DFT results

orthorhombic VWRuPt (No. 47); DFT (r2SCAN); field gradient Vzz (Ru): 1.26 ×10²¹ V/m²; field gradient's asymmetry (Ru): 0.66; quadrupole coupling size (Ru): 14.0 MHz; highest NQR line (Ru): 3.92 MHz; field gradient Vzz (Pt): -4.84 ×10²¹ V/m²; field gradient's asymmetry (Pt): 0.11
BaPtCuAl5 (Imm2); DFT (r2SCAN); field gradient Vzz (Pt): -3.34 ×10²¹ V/m²; field gradient's asymmetry (Pt): 0.57
IrZn5 (Cmmm); DFT (r2SCAN); field gradient Vzz (Ir): -4.46 ×10²¹ V/m²; field gradient's asymmetry (Ir): 0.76; quadrupole coupling size (Ir): 87.9 MHz; highest NQR line (Ir): 48.0 MHz
PtAuZn2 (I4/mmm); DFT (r2SCAN); field gradient Vzz (Pt): 7.26 ×10²¹ V/m²; field gradient's asymmetry (Pt): 0.00; field gradient Vzz (Au): 17.1 ×10²¹ V/m²; field gradient's asymmetry (Au): 0.00; quadrupole coupling size (Au): 226 MHz; highest NQR line (Au): 113 MHz